KNaZnSe2, (001) film, film thickness ~8 Å, plane indexed on the ordered lattice, O replacing the outermost Se atoms
functional: HSE06 hybrid DFT
calculated direct gap Eg,dir: 2.771 eV

Ba2AuP (space group #166), (11-20) facet, t_film = 13.9 Å
functional: HSEsol+SOC
calculated direct gap Eg,dir: 0.935 eV